K2SnGeSb2 (space group P3m1), 2 + 2 superlattice; r2SCAN; bulk modulus B: 26 GPa
NiAuZn2 (space group #123); r2SCAN; DOS within ~0.4 eV of EF: 0.354 states/eV per atom
Bi2Se2Te, two-dimensional structure, 2L, parallel, top-layer Se over bottom-layer Te; LDA; interlayer binding energy of the bilayer: 0.331 J/m²
ZrClF (space group P63/mmc); LDA; volumetric mass density: 3.794 g/cm3; average nearest-neighbor distance: 2.189 Å; unit-cell parameter a: 4.222 Å; lattice parameter c: 8.260 Å; average distance between Zr and its 2 nearest neighbours: 2.065 Å
MoWGe2Si2 (space group #38), m/n superlattice, m = 1, n = 1; PBEsol; calculated VBM–CBM gap: 0.00 eV
SrGaSi (space group #53), m/n superlattice, m = 2, n = 2; PET-OMat-S (machine-learned potential); formation energy per atom: -0.42 eV/atom
HfSnGeSiO8 (space group #35), m/n superlattice, m = 1, n = 1; r2SCAN; orientationally averaged effective hole mass (harmonic average): 1.551 m₀
Sn2Ge2SSe3 (space group #6), m/n superlattice, m = 2, n = 2; LDA; conduction-band effective mass: 0.41 m₀